Calculated properties

[SevenNet-0 (machine-learned potential)] (010) CdGePAs surface (Cc, monoclinic), 12.4 Å thick layer: specific surface energy = 0.46 J m⁻²
[HISS] Ca2Pt3PdAl4 (P-4m2, tetragonal): near-Fermi-level density of states (DOS, window half-width ≈ 0.4 eV) = 0.360 states/eV per atom
[r2SCAN] Sr3Zr2RuO9 (P4/mmm) (remark: doubtful): maximum site-projected spin moment = 1.265 μ_B
[r2SCAN] Au3Ag7 (C2/m): volume = 17.4 A^3/atom
[BEEF-vdW] ordered Zr0.625Ti0.375N (P2/m, monoclinic), neutral antisite Ti on the Zr sublattice (Ti_Zr) (site 3 of 3), 32-atom cell, μi = μi(pure element) (remark: doubtful: it includes the strain energy of another functional's geometry): E_form = 0.16 eV
[r2SCAN] (001) PtSbSe surface (P213, cubic), 6.3 Å thick layer: near-Fermi-level density of states (DOS, window half-width ≈ 0.2 eV) = 0.688 states/eV per atom
[PBEsol] ordered Ag4In0.5Ga0.5SnSb2 (Fmm2, orthorhombic): formation energy per atom = 0.07 eV atom⁻¹
[r2SCAN+D3(BJ)] indium sulphide (Pbam, orthorhombic), Br-on-S substitution (Br_S) (site 2 of 3), 1 out of 24: cell parameter a = 9.576 Å, unit cell dimension b = 13.22 Å, c-axis length = 3.817 Å, average distance from the impurity site to the 3 nearest atoms = 2.836 Å, lattice volume change on a per-atom basis = 0.902 %
[MACE-MPA-0 (machine-learned potential)] Rh3Cu4 (I4/mmm, tetragonal): volume = 13.1 A^3/atom
[PBEsol] Hf2NbAl (Cmcm): near-Fermi-level density of states (DOS, window half-width ≈ 0.4 eV) = 0.933 states/eV per atom
[PBEsol] CrPt2Ni (P4/mmm), Co substituting for Cr, 1 in 8: near-Fermi-level density of states (DOS, window half-width ≈ 0.4 eV) = 1.282 states/eV per atom, spin polarisation near the Fermi level = 30.78 %, cell spin magnetic moment = 21.9 μ_B, maximum site-projected spin moment = 2.586 μ_B
[HSE06] AsP, sheet: calculated width of the largest electronic gap close to EF = 2.497 eV, calculated energy gap between occupied and unoccupied states = 2.497 eV
[PET-MAD-S 1.6 (machine-learned potential)] (110) Au6Ag2Ge surface (Cmmm, orthorhombic), 13.8 Å thick layer: specific surface energy = 0.87 J m⁻²
[vdW-DF-C09] Ga4NP2As (P3m1, trigonal), neutral Ga self-interstitial (Ga_i), 32-atom cell, μi = μi(pure element) (remark: doubtful: it includes the strain energy of another functional's geometry): E_form = 1.41 eV
[PET-MAD-S 1.6+D3(BJ) (machine-learned potential)] V2O5 (C2/m), sheet, 2 layers: cleavage energy = 0.43 J m⁻²
[EAM (force field)] Ta3W2Mo2 (P-1), (010) surface, 11.9 Å film: specific surface energy = 2.50 J m⁻²